[r2SCAN] AlVO4 (Fd-3m): volume per atom = 10.9 Å^3/atom
[rev-vdW-DF2] CdI2-type hafnium(IV) selenide: volume per atom = 24.9 Å^3/atom
[r2SCAN] BaSrAgBi (F-43m), +1.5% biaxial strain in the (111) plane: volume per atom = 35.6 Å^3/atom
[HSE06] Ta2NbSi (Ama2), -0.5% biaxial strain in the (010) plane: volume per atom = 16.5 Å^3/atom